Simulation summary

Task: estimate the TM result for Al₅Ti₃ [Pmmm].
Answer: calculated band gap 0.00 eV